Calculations on aqueous [Hf(C8H4O4)(OH)2(H2O)3] (pentagonal bipyramidal, singlet, ligand bound by 2 carboxyl O; ligand, in any protonation state: phthalate) with B3LYP-D4/C-PCM with 12 explicit outer waters yield an average distance from hafnium to the coordinated carboxyl oxygen of 2.156 Å, a mean Hf–OH bond distance of 2.064 Å, a d_avg(Hf–OH₂) of 2.268 Å, a hydrogen-bond number NHB (donor: solute, acceptor: outer waters) of 6 and a number of solute–outer water hydrogen bonds with the solute as acceptor of 7.